Calculated properties

[vdW-DF] BaIBr (F-43m): average volume per atom = 44.3 Å3/atom
[DFT (r2SCAN)] Ag2AlCu5 (I4/mmm, #139): electron-phonon resistivity at 300 K = 4.6 μΩ cm
[DFT (PBEsol)] GeO2Sr (Pmmn, #59): theoretical direct gap Eg,dir = 1.906 eV
[PBEsol+DMFT] HfNi4Si4Ta (Cmmm, #65), at 5 GPa: max. long-lived d moment (PM state) = 0.061 Bohr magnetons, instantaneous d-shell moment (maximum over sites) = 0.951 Bohr magnetons, quasi-particle mass in units of the bare band mass = 1.123
[rev-vdW-DF2] Ca4S3Se2Sr2Te (C2, #5) (remark: doubtful): electron effective mass = 0.39 m₀
[r2SCAN+D3(BJ)-ATM] Ga2N3ScZr6 (C2/m, #12): average volume per atom = 16.6 Å3/atom
[optB88-vdW] VW (Pm-3m, #221): D(E) averaged from about 0.2 eV below to about 0.2 eV above EF = 0.821 states/eV per atom, average vF = 5.818 10⁵ m/s
[DFT (r2SCAN)] AgSSeY (Cmm2, #35), +2.25% uniaxial strain along [010] (remark: without LO-TO splitting): highest phonon wavenumber at q = 0 (without LO–TO splitting) = 303 cm⁻¹
[DFT (PBEsol)] GeSi3 (R-3), +0.5% biaxial strain in the (0001) plane: D(E) averaged from about 0.2 eV below to about 0.2 eV above EF = 0.144 states/eV per atom, E(ε) − E(0) = 0.513 meV/atom, half-trace of the in-plane stress tensor (compression negative) = 0.868 GPa
[DFT (PBEsol)] Si2Sn (Imm2, #44) (remark: without LO-TO splitting): highest phonon wavenumber at q = 0 (without LO–TO splitting) = 464 cm⁻¹
[PET-OMat-S (machine-learned potential)] GeMgPdSnSr (C222_1, #20): B0 = 55 GPa
[optPBE-vdW] CuAu-ordered AlAs2Ga: average volume per atom = 23.9 Å3/atom